VNb2ZrN4 (Pmm2, No. 25), substitutional titanium on the niobium site (Ti_{Nb}) (site 1 of 2), 1 of 8 replaced
functional: OFR2
remark: doubtful: it includes the strain energy of another functional's geometry
substitutional energy: -0.95 eV

IrCo6Ni5 (Cmmm), Pd substituting for Co (next to 4 Co, 2 Ir and 6 Ni), 1 in 18
functional: LDA
remark: doubtful: it includes the strain energy of another functional's geometry
substitutional energy: 0.35 eV

IrGe4 (P3_121, No. 152), substitutional iron on the iridium site (Fe_{Ir}), 1 of 6 replaced
functional: r2SCAN+rVV10
substitutional energy: 1.60 eV

TaPO5 (P4/nmm, No. 129), substitutional arsenic on the phosphorus site (As_{P}), 1 of 8 replaced
functional: MS0
remark: doubtful: it includes the strain energy of another functional's geometry
substitutional energy: 4.38 eV

Cd5Hg3Se4Te4 (Pm), Ag substituting for Hg (site 1 of 3), 1 in 6
functional: r2SCAN+SOC
remark: doubtful: it includes the strain energy of another functional's geometry
substitutional energy: 0.64 eV

tetragonal SrCsCl3, substitutional selenium on the chlorine site (Se_{Cl}) (2-fold site), 1 of 18 replaced
functional: PBEsol
substitutional energy: 3.35 eV

InCu3Sr2Ge4 (P-4m2, No. 115), substitutional gallium on the indium site (Ga_{In}), 1 of 4 replaced
functional: r2SCAN+SOC
remark: doubtful: it includes the strain energy of another functional's geometry
substitutional energy: -0.15 eV

Cd2HgZnS4 (P-4m2), N substituting for S (next to 2 Cd and 2 Hg), 1 in 16
functional: r2SCAN
substitutional energy: 3.74 eV

Cu3Ag5 (P4mm, No. 99), substitutional zinc on the copper site (Zn_{Cu}) (site 1 of 3), 1 of 12 replaced
functional: r2SCAN
substitutional energy: -0.38 eV

Pb4S2SeTe (R-3m, No. 166), substitutional bismuth on the lead site (Bi_{Pb}) (next to 3 S and 3 Se), 1 of 16 replaced
functional: r2SCAN
substitutional energy: 1.31 eV

Sn2La2Sr (P4/mbm, No. 127), substitutional lead on the tin site (Pb_{Sn}), 1 of 12 replaced
functional: MACE-MPA-0 (machine-learned potential)
substitutional energy: 0.35 eV

Ir3Ru (P6_3/mmc, No. 194), substitutional palladium on the iridium site (Pd_{Ir}), 1 of 18 replaced
functional: r2SCAN
substitutional energy: 0.54 eV